Calculated properties

- amorphous InGaZnO4 of low density (4.75 g/cm³), O atom (neighbours Ga at 1.92 Å (which has 3 O), Zn at 2.09 Å (4 O), In at 2.22 Å (4 O), In at 2.25 Å (5 O); 2.49 Å from the defect) at an O vacancy holding one H (charge +1; as H on metal; the missing O was bonded to 2 In and 1 Ga; nearest metals Ga at 1.7 Å, In at 2.0 Å, In at 2.4 Å, Ga at 3.3 Å and Zn at 3.8 Å): LAK on r2SCAN geometries (remark: such values missed their lab check; a learned potential made the glass) ¹⁷O quadrupole coupling C_Q (eQV_zz/h) 2.95 MHz, electric-field-gradient (EFG) asymmetry η 0.61